Calculated properties

Q: What does r²SCAN, of the electrons alone, at long wavelengths give for cubic LaAlO3 [Pm-3m]?
A: The birefringence is 0.000 and the refractive index is 2.110.
When LaAlO3 (R-3c) is measured, the refractive index is 2 (single crystal, at 611 nm).

Q: What does r²SCAN, of the electrons alone, at long wavelengths give for sinoite (disilicon dinitride oxide)?
A: The birefringence is 0.104 and the refractive index is 1.787.
In the lab, Si2ON2 (Cmc21) shows a refractive index of 1.855 (sinoite, at 589 nm, greatest principal value).

Task: estimate the r²SCAN0, of the electrons alone, at long wavelengths result for BaSi2O5 (barium disilicate) [No. 15].
Answer: birefringence 0.022 and refractive index 1.577
Experiment gives BaSi2O5 (sanbornite (β, orthorhombic), Pnma) a refractive index of 1.617 (at 589 nm, single value for biaxial crystal).

Task: estimate the HSE06, of the electrons alone, at long wavelengths result for Sm2Ge2O7 (samarium digermanate) [No. 12].
Answer: birefringence 0.054 and refractive index 1.781

Task: estimate the PBEsol+U, on the structure from r²SCAN, of the electrons alone, at long wavelengths result for CdInCrS4 [No. 74].
Answer: birefringence 0.065 and refractive index 2.879

Q: What does PBE0, of the electrons alone, at long wavelengths give for Ba2Ga6O11 [No. 58]?
A: The birefringence is 0.009 and the refractive index is 1.816.

Q: What does HSE06, of the electrons alone, at long wavelengths give for Sr2GeO4 (strontium orthogermanate) [No. 139]?
A: The birefringence is 0.005 and the refractive index is 1.894.

Q: What does r²SCANh, of the electrons alone, at long wavelengths give for Cd2SnO4 (dicadmium stannate) [No. 55]?
A: The birefringence is 0.023 and the refractive index is 2.095.

Task: estimate the HSE06, of the electrons alone, at long wavelengths result for Zn2SiO4 (zinc orthosilicate) [No. 62].
Answer: birefringence 0.042 and refractive index 1.801
As measured, Zn2SiO4 (willemite) has a refractive index of 1.691 (natural mineral). As measured, Zn2SiO4 (willemite, R-3) has a size of the birefringence of 0.03 (at 589 nm).

Task: estimate the r²SCAN0, of the electrons alone, at long wavelengths result for cubic monocalcium silicate perovskite.
Answer: birefringence 0.000 and refractive index 1.817
As measured, CaSiO3 (phase not stated) has a refractive index of 1.62. As measured, CaSiO3 (wollastonite, P-1) has a size of the birefringence of 0.014 (single crystal, at 589 nm).

Q: What does r²SCAN, of the electrons alone, at long wavelengths give for Al2GeTe [No. 122]?
A: The birefringence is 0.029 and the refractive index is 3.169.

Task: estimate the HSE06, of the electrons alone, at long wavelengths result for stillwellite-type BaBAsO5.
Answer: birefringence 0.034 and refractive index 1.683

Task: estimate the HSE06, on the structure from r²SCAN+U, of the electrons alone, at long wavelengths result for SrNi2V2O8 [No. 110].
Answer: birefringence 0.022 and refractive index 2.046

Task: estimate the r²SCAN, of the electrons alone, at long wavelengths result for InAlN2 [No. 33].
Answer: birefringence 0.067 and refractive index 2.343

Q: What does r²SCANh, of the electrons alone, at long wavelengths give for dolomite-type CaSn(BO3)2?
A: The birefringence is 0.111 and the refractive index is 1.731.
As measured, it has a size of the birefringence of 0.118 (nordenskioldine) and a refractive index of 1.66 (nordenskiöldine, dolomite type, at 589 nm, along c, natural mineral).

Task: estimate the B3LYP, of the electrons alone, at long wavelengths result for AgAlTe2 [I-42d].
Answer: birefringence 0.024 and refractive index 2.648

Q: What does HSEsol, of the electrons alone, at long wavelengths give for Tl2SeBr4Cl2 [No. 139]?
A: The birefringence is 0.109 and the refractive index is 2.261.

Task: estimate the HSE06, of the electrons alone, at long wavelengths result for SrIn2P2 [No. 194].
Answer: birefringence 0.103 and refractive index 3.105

Q: What does HSE06+D3, of the electrons alone, at long wavelengths give for La3Sc5O12 [No. 230]?
A: The birefringence is 0.000 and the refractive index is 1.965.

Q: What does HSE06, of the electrons alone, at long wavelengths give for Y3GaO6 [No. 36]?
A: The birefringence is 0.036 and the refractive index is 1.911.

Q: What does HSE06, of the electrons alone, at long wavelengths give for Sr5W3O14 [No. 9]?
A: The birefringence is 0.014 and the refractive index is 1.959.

Task: estimate the HSE06, on the structure from r²SCAN+U, of the electrons alone, at long wavelengths result for CoMnV4O12 [No. 5].
Answer: birefringence 0.046 and refractive index 2.026

Task: estimate the r²SCAN0, of the electrons alone, at long wavelengths result for cubic perovskite barium metastannate.
Answer: birefringence 0.000 and refractive index 1.962
Experiment gives it a refractive index of 2.2 (cubic perovskite, single crystal, at 400 nm).

Q: What does r²SCANh, of the electrons alone, at long wavelengths give for Mg2Ge2As3P [No. 5]?
A: The birefringence is 0.116 and the refractive index is 2.989.

Q: What does HSEsol, of the electrons alone, at long wavelengths give for BaSrO2 [R-3m]?
A: The birefringence is 0.002 and the refractive index is 1.899.

Task: estimate the r²SCANh, of the electrons alone, at long wavelengths result for Sm3CuGeS7 [No. 173].
Answer: birefringence 0.051 and refractive index 2.586

Q: What does r²SCANh, of the electrons alone, at long wavelengths give for BaCa3Ti4O12 [No. 107]?
A: The birefringence is 0.109 and the refractive index is 2.138.

Q: What does r²SCAN, of the electrons alone, at long wavelengths give for Ag2CdSiTe4 [No. 82]?
A: The birefringence is 0.001 and the refractive index is 3.013.

Task: estimate the r²SCAN0, of the electrons alone, at long wavelengths result for calcium ferrite-type CaAl2O4 [No. 62].
Answer: birefringence 0.010 and refractive index 1.771
As measured, CaAl2O4 (P21/c) has a size of the birefringence of 0.02 (single crystal, at 589 nm) and a refractive index of 1.643 (at 589 nm, single value).

Q: What does r²SCAN, of the electrons alone, at long wavelengths give for Ga7Te10 [No. 155]?
A: The birefringence is 0.130 and the refractive index is 2.928.

Task: estimate the r²SCANh, of the electrons alone, at long wavelengths result for ZnBeTe2 [P-4m2].
Answer: birefringence 0.016 and refractive index 2.654

Q: What does r²SCAN, of the electrons alone, at long wavelengths give for CrN2 (chromium dinitride) [No. 194]?
A: The birefringence is 0.486 and the refractive index is 4.914.